Computed values

formula, space group, functional, result
Li2SnTeO6, "Pnn2, No. 34", r2SCAN+rVV10, mass density 5.48 g/cm³; energy relative to the most stable decomposition products -12 meV/atom; cohesive energy of the solid 4.44 eV per atom
SnSe3, "P21/m, No. 11", optB86b-vdW, magnetic moment per atom 0.0 Bohr magnetons per atom